Computed values

| Crystal | Space group | Case | Theory | Remark | Result |
|---|---|---|---|---|---|
| Ru₃ZnSi₂ | P4/mmm, #123 | - | vdW-DF-C09 | - | calculated E_gap 0.00 eV |
| RbAgC2 | P4/mmm | (110) surface, 15.8 Å film | r²SCAN | - | E_surf 0.16 J m⁻² |
| Sr₂MgPoO₆ | C2/m, #12 | neutral O monovacancy (V_O) (3-fold site), 30-atom supercell, referenced to the pure elements | OFR2 | doubtful: it includes the strain energy of another functional's geometry | E_f 2.12 eV |
| tantalum diboride | P3̄m1, #164 | Cu at the Ta position (Cu_Ta), substitution level 1/18 | r²SCAN | - | energy of substitution 1.98 eV |
| GaAl4N5 | I4/m | (110) surface, 9.1 Å film | r2SCAN+D4 | - | E_surf 2.51 J m⁻² |
| LaFeSn3 | I4mm | - | r²SCAN | doubtful: it includes the strain energy of another functional's geometry | enthalpy of formation -0.28 eV/atom |
| Pt₄Au | I4/m, #87 | (1 0 1) surface plane, film thickness 10.0 Å | HSE06 | - | WF 5.19 eV |
| fluorite-type PtIn₂ | - | Si at the Pt position (Si_Pt), 12.5% Si substitution | r²SCAN | - | D(E) averaged from about 0.4 eV below to about 0.4 eV above EF 0.346 states/eV per atom |
| triclinic RhBi₂ | - | neutral Rh monovacancy (V_Rh) (site 2 of 2), 24-atom supercell, Bi-rich conditions | HSE06 | doubtful: it includes the strain energy of another functional's geometry | E_f 0.64 eV |
| CsInBr₃ | Fm3̄m, #225 | (1 1 0) surface plane, film thickness 12.1 Å | HISS | - | calculated smallest valence-to-conduction band gap at the same k-point 1.724 eV |
| BaB₂PbO₆ | R3̄, #148 | - | r2SCAN0 | - | calculated widest DOS gap near the Fermi level EF 4.764 eV; calculated energy gap between occupied and unoccupied states 4.764 eV |
| InAl4P4As | Imm2 | - | PBEsol | - | min. optical phonon freq. at Γ (imag. as negative) 58.92 cm⁻¹ |